## monoclinic LaHTeS (Pm)
PBEsol results
average electron effective mass: 1.63 m_e